DFT results

clean Si(001)-2×1, band of the antisymmetric deformation of CH3 bonded to Si (2 modes per cell) at the reacting site after the step SiH3CH3(g) → SiH2CH3* + H* (at the two atoms of one dimer (bare Si and bare Ge)), 2.4 nm² cell by DFT-PBEsol (remark: not checked against measurements; the product may have lower forms) => IR intensity per cell with the field normal to the surface 4.9 km/mol
α-cristobalite SiO2(101) surface with 4.9 single silanol groups per nm², band of the antisymmetric Si-C stretch of CH3 bonded to Si (mixed with the rock of CH3 bonded to Si; one mode per cell) at the reacting site before the step O-SiMe3* + GaMe3 → O-GaMe2* + SiMe4 (earlier: SiMe3(NMe2) binds at O-H and loses NMe2 as HNMe2), 1.6 nm² surface cell by DFT-PBEsol (remark: not checked against measurements; less sure, as it couples to atoms that were held) => IR intensity per cell with the field normal to the surface 0.3 km/mol
β-Si3N4(0001) covered with NH2 (6.0 nm⁻²) and NH (6.0 nm⁻²), band of the twist of NH2 bonded to Hf and Si (mixed with the rock of NH2 bonded to Hf and Si; one mode per cell) at the reacting site after the step N-Hf(NH2)(NEtMe)2* + NH3 → N-Hf(NH2)2(NEtMe)* + HNEtMe (earlier: Hf(NEtMe)4 binds at N-H and loses NEtMe as HNEtMe, then NH3 replaces the grafted group's NEtMe with NH2, releasing HNEtMe), 1.5 nm² surface cell by rev-vdW-DF2 (remark: not checked against measurements; the product may have lower forms) => IR intensity per cell with the field normal to the surface 0.0 km/mol
amorphous InGaZnO4 with 6.9 OH per nm², band of the rock of CH3 bonded to Al (the lower in wavenumber of 2 such; 2 modes per cell) at the reacting site before the step O-H* + O-AlMe2* → (O)2AlMe* + CH4 (earlier: AlMe3 monomer binds at O-H and loses Me as CH4), 1.2 nm² cell by DFT-PBEsol (remark: not checked against measurements; one small patch, and a learned potential made the glass; rough, from few k-points) => in-plane IR intensity per cell (x + y) 6.8 km/mol